DFT results

crystal & symmetry & method & resistivity times mean free path along worst axis [×10⁻¹⁶ Ω m²] \\
\hline
CuAu$_{6}$Ga$_{2}$ & C2/m & DFT-r2SCAN & 11.7 \\
ZrAu$_{3}$Al$_{2}$ & P6$_{3}$/mmc & DFT-r2SCAN & 26.9 \\
V$_{4}$AuC$_{3}$ & P6$_{3}$/mmc & DFT-r2SCAN & 27.1 \\
ordered Mg$_{0.5}$Zn$_{0.5}$Au & I-4m2 & DFT-r2SCAN & 17.6 \\
BaCa$_{2}$Mg$_{2}$ & P4/mbm & DFT-r2SCAN & 23.6 \\
Sr$_{3}$Pt$_{8}$Au & R3m & DFT-r2SCAN & 14.9 \\
WCoP & Pnma & DFT-r2SCAN & 43.9 \\
Ni7AlP2 & I4/mmm & DFT-r2SCAN & 18.2 \\